crystal & symmetry & case & theory & remark & association energy ((Lu_Hf-N_O)^{+} from Lu_Hf^{-} + N_O^{2+}, isolated defects minus complex) [eV] \\
\hline
monoclinic HfO2 & P21/c & Lu on Hf's site next to N on O's site & r²SCAN & the host may rearrange around Lu_Hf–N_O(+1) & 0.60 \\